DFT results

| Compound | Symmetry | Case | Method | Remark | Result |
|---|---|---|---|---|---|
| HfAuSi | #12 | Mössbauer signal from 197Au nuclei | DFT (r2SCAN) | - | quadrupole splitting (Au) -1.01 mm/s; field gradient Vzz (Au) -9.07 ×10²¹ V/m²; field gradient's asymmetry (Au) 0.56 |
| Li5Ni3Sn2O10 | #2 | - | r²SCAN+U shifted to the HSE06 gap | - | direct absorption at 589 nm 26 per μm |
| RbAuNpSe3 | Cmcm | 197Au Mössbauer spectrum | r²SCAN+rVV10 | - | quadrupole splitting (Au) -1.07 mm/s; field gradient Vzz (Au) -10.0 ×10²¹ V/m²; field gradient's asymmetry (Au) 0.08 |
| Ca2IrSi2 | #12 | - | DFT (r2SCAN) | - | field gradient Vzz (Ir) -12.2 ×10²¹ V/m²; field gradient's asymmetry (Ir) 0.42; quadrupole coupling size (Ir) 240 MHz; highest NQR line (Ir) 124 MHz |
| Zr5Ti7O24 | #7 | titanium-site niobium (Nb_{Ti}), site at 0.35 0.08 0.75, multiplicity 2, Wyckoff letter a | DD-RSH-CAM | further charges may be stable | transition level below conduction band (+1/0) 1.39 eV |
| Sr2InNbO6 | P21/c | W on Nb's site, in the growth that favours it most | r²SCAN with HSE06 band edges | - | formation energy with Fermi level at valence band top (charge +1) -3.32 eV; formation energy with Fermi level at valence band top (charge 0) 0.89 eV; formation energy with Fermi level at valence band top (charge -1) 5.66 eV |
| tetragonal BaAu2O4 (100)/cubic hafnium oxide (111) | - | - | r²SCAN+rVV10 with HSE06 band edges | - | valence offset (film less substrate) 0.29 eV; conduction offset (film less substrate) -2.13 eV |
| FeGe2 (iron digermanide) | #140 | - | r²SCAN + SOC | - | orbital moments (spins along c, Fe) 0.045 μB; orbital moments (spins along a, Fe) 0.054 μB |
| low quartz (silicon(IV) oxide) | - | nitrogen–fluorine complex (N_{O}–F_{O}) | hybrid DFT (HSE06) | F_O–N_O(+1) is lower with its parts further apart; F_O–N_O(0) is lower with its parts further apart | transition level above valence band (+1/0) 2.25 eV; transition level below conduction band (+1/0) 5.56 eV |
| LiTi2O4 spinel | - | - | HSE06+D3 | - | spin moment of Ti 0.58 μB |
| orthorhombic bismuth sulfide (100)/tetragonal Ga2AsP (100) [zincblende (110)] | - | - | r²SCAN+rVV10 with HSE06 band edges | - | conduction offset (film less substrate) -1.63 eV |
| orthorhombic silicon diphosphide | #55 | - | r²SCAN + SOC | - | undoped Seebeck coefficient (600 K) -703 μV/K |
| Na4Rh3IrS8 | #166 | - | DFT (r2SCAN) | - | field gradient Vzz (Ir) 9.57 ×10²¹ V/m²; field gradient's asymmetry (Ir) 0.00; quadrupole coupling size (Ir) 189 MHz; highest NQR line (Ir) 94.4 MHz |
| WMo3Te6Se2 | #187 | - | r²SCAN + SOC | The undoped crystal's own electrons and holes change the coefficient by 10 μV/K or more up to 10¹⁹ per cm³ at 600 K and up to 10²⁰ at 900 K, and the second set's often at heavier doping and lower temperature too. Those values, of which some even have their sign reversed, hang on the gap, and on giving electrons and holes the same relaxation time. r2SCAN usually makes a gap too narrow | undoped conductivity over relaxation time (c, 300 K) 7.2e-06 ×10¹⁸ per Ω m s |
| NiRh9Ir2 | #123 | Mössbauer signal from 193Ir nuclei | DFT (r2SCAN) | - | quadrupole splitting (Ir) -0.11 mm/s |
| LiF (lithium fluoride) | - | - | LAK | - | elastic constant C33 137 GPa |